Crystal, System, Functional, Remark, Result
amorphous In-Ga-Zn-O (In:Ga:Zn = 3:1:2), "Ga atom (neighbours O at 1.82, 1.87 and 1.88 Å; H at 1.56 Å; nearest metal Zn at 2.91 Å; 1.56 Å from the defect) at interstitial H (charge -1; as H on metal; nearest metals Ga at 1.6 Å, Zn at 2.1 Å, In at 3.1 Å, Zn at 3.2 Å and In at 3.3 Å)", LAK on r2SCAN geometries, such values missed their lab check; a learned potential made the glass; usually not the lowest form at this charge; includes a lasting rearrangement of the glass, gallium-71 quadrupolar coupling C_Q -27.8 MHz; EFG tensor asymmetry 0.06
amorphous InGaZnO4 of low density (4.75 g/cm³), "Ga atom (bonded to 4 O at 1.83 to 1.88 Å), defect-free, quenched sample 5", LAK on r2SCAN geometries, such values missed their lab check; a learned potential made the glass, gallium-71 quadrupolar coupling C_Q -20.3 MHz
amorphous Ga2O3, "Ga atom (bonded to 5 O; 3.87 Å from the defect) at an O vacancy holding one H (charge -1; as H on metal; the missing O was bonded to 3 Ga; nearest metals Ga at 1.8 Å, Ga at 1.9 Å, Ga at 2.4 Å, Ga at 3.3 Å and Ga at 3.6 Å)", LAK on r2SCAN geometries, "such values missed their lab check; a learned potential made the glass; metals trap two of the electrons, and in HSE06 such forms are almost never as stable as charge +1; the sign means little, as η is near 1", gallium-71 quadrupolar coupling C_Q -16.6 MHz
amorphous In-Ga-Zn-O (In:Ga:Zn = 1:3:6), "Ga atom (bonded to 4 O; 3.09 Å from the defect) at an O vacancy (charge 0; the missing O was bonded to 2 Ga and 1 Zn; nearest metals Ga at 1.3 Å, Ga at 1.7 Å, Zn at 2.3 Å, Ga at 3.1 Å and Zn at 3.1 Å)", r2SCAN, such values missed their lab check; a learned potential made the glass, gallium-71 quadrupolar coupling C_Q -14.7 MHz; EFG tensor asymmetry 0.35
amorphous In-Ga-Zn-O (In:Ga:Zn = 1:4:1), "Ga atom (bonded to 4 O; 3.24 Å from the defect) at interstitial H (charge -1; as H on metal; nearest metals Ga at 1.6 Å, Ga at 1.7 Å, Ga at 2.9 Å, Ga at 3.1 Å and Ga at 3.2 Å)", HSE06 on r2SCAN geometries, such values missed their lab check; a learned potential made the glass; usually not the lowest form at this charge, gallium-71 quadrupolar coupling C_Q 20.1 MHz
amorphous In-Ga-Zn-O (In:Ga:Zn = 1:3:2), "Ga atom (bonded to 5 O; 3.80 Å from the defect) at an O vacancy holding two H (charge +2; as one H on metal and a hydroxyl; the missing O was bonded to 1 Ga and 3 Zn; nearest metals Ga at 1.7 Å, Zn at 2.1 Å, Zn at 2.2 Å, Zn at 2.7 Å and Ga at 3.0 Å)", LAK on r2SCAN geometries, such values missed their lab check; a learned potential made the glass; includes a lasting rearrangement of the glass, gallium-71 quadrupolar coupling C_Q -17.4 MHz
amorphous InGaO_x (In/Ga = 1/1), "Ga atom (bonded to 5 O; 3.51 Å from the defect) at an O vacancy holding one H (charge -1; as H on metal; the missing O was bonded to 1 In and 2 Ga; nearest metals In at 1.5 Å, Ga at 1.7 Å, Ga at 2.7 Å, Ga at 3.5 Å and In at 3.7 Å)", HSE06 on r2SCAN geometries, "such values missed their lab check; a learned potential made the glass; metals trap two of the electrons, and in HSE06 such forms are almost never as stable as charge +1; the sign means little, as η is near 1", gallium-71 quadrupolar coupling C_Q -13.5 MHz
amorphous In-Ga-Zn-O (In:Ga:Zn = 2:3:1), "Ga atom (bonded to 4 O; 1.72 Å from the defect) at an O vacancy (charge +2; the missing O was bonded to 2 In, 1 Ga and 1 Zn; nearest metals Ga at 1.7 Å, Zn at 2.1 Å, In at 2.4 Å, In at 2.5 Å and In at 3.5 Å)", r2SCAN, such values missed their lab check; a learned potential made the glass; includes a lasting rearrangement of the glass, gallium-71 quadrupolar coupling C_Q 16.1 MHz; EFG tensor asymmetry 0.55